Simulation summary

ZrHfO4 in Pc, #7, sulfur at the oxygen position, O site, 2 Hf + 2 Zr neighbours at a mean 2.19 Å, net moment 0 μB at charge +6 and 1 μB at charge +5 by DD-r2SCAN (remark: it has rearranged away from the named sites; one charge is never the lowest (negative U); an unsure charge correction; a lower structure may be missing; such values missed their lab check) → FWHM at 0 K of the luminescence from electron capture by a centre of charge +6 0.43 eV
cubic diamond (C), sodium at a substitutional site, spin magnetic moments of 2 and 1 μB in charge states -1 and -2, respectively by HSE06 hybrid DFT (remark: the spin is unsure; such values missed their lab check) → FWHM at 0 K of the luminescence from electron capture by a centre of charge -1 0.11 eV, emission linewidth at 0 K for hole capture by the -2 charge state 0.13 eV